Simulation summary

According to r2SCAN+rVV10, C5H6O3 (space group P212121, orthorhombic) has a ΔH_f of -0.50 eV/atom.

At the r²SCAN level, Sr3Ga2S6 (space group C2/c, monoclinic) shows a ΔH_f of -1.72 eV/atom.

At the r²SCAN level, BaPdRhO6 (space group P312, trigonal) shows a ΔH_f of -1.15 eV/atom.

At the r2SCAN+rVV10 level, VSe4I (space group C2/c, monoclinic) shows a ΔH_f of -0.43 eV/atom.

According to r²SCAN, Pt2InSn2 (space group P63/mmc, hexagonal) has a ΔH_f of -0.55 eV/atom.

According to r2SCAN+rVV10, CsCuS4 (space group P212121, orthorhombic) has a ΔH_f of -0.55 eV/atom.

According to r²SCAN, LiAmS2 (space group R-3m, rhombohedral) has a ΔH_f of -1.81 eV/atom.

At the r²SCAN level, TbCo2B2 (space group I4/mmm, tetragonal) shows a ΔH_f of -0.53 eV/atom.